Simulation summary

We ran PBEsol at r2SCAN's lattice on Ge<sub>Si</sub>-N<sub>Si</sub> in diamond cubic elemental silicon (charge state +1, C_3v symmetry) (remark: may depend on the cell's size and k-points) and found that its mean separation of the defect's nitrogen atom from 3 neighbouring silicon atoms is 1.959 Å.

We ran r²SCAN on the Σ5 (001) twist grain boundary in C11b MoSi2 and found that its distance from the centre of the largest interstitial void to the nearest atomic nucleus is 2.12 Å.